formula	symmetry	system	method	remark	lowest ω_opt(Γ) (< 0 if imaginary) [cm^-1]
CdY3N	Pm-3m	-	PET-MAD-S 1.6 (machine-learned potential)	-	111.4
Sn3O4	P21/c	-	rVV10	-	70.46
ordered Pt2Ge0.5Si0.5	P4/mmm	-	HSE06	-	72.69
V4NiPd	Cmmm	+3% biaxial strain in (001), no Poisson relaxation	r2SCAN	-	78.67
NbMoSi4	C2/m	-	PET-OMAD-S (machine-learned potential)	-	189.0
CdAsO2Cl	P21/m	-	r2SCAN	doubtful: two programs disagree under PBEsol	-221.2
Ta4Se3S5	Cm	-	rVV10	-	77.19
CsAu2F3	Immm	keeping the CsAg2F3 lattice	PBEsol	-	-70.11
SrMg2InSn	I4mm	+3.6% shear strain between [110] and [001]	PET-OMAD-S (machine-learned potential)	-	64.19
B3NP2	Imm2	-	PBEsol	-	286.6
wurtzite ZnTe	-	(11-20) biaxial strain, ε = +1%	PBEsol	-	40.60
Ba3SrNb2O9	P-3m1	(10-10) biaxial strain, ε = -4.5%	r2SCAN	-	-121.1